Simulation summary

DFT-PBEsol gives C substituting for N (site 7 of 8) in GeSi5N8 [Pm] (12.5% C) a lattice parameter along the a axis of 7.732 Å, a cell parameter along the b axis of 2.977 Å, a c lattice constant of 7.693 Å, a mean dopant-site bond length (CN = 3) of 1.815 Å and a relative change in mean atomic volume of 2.610 %.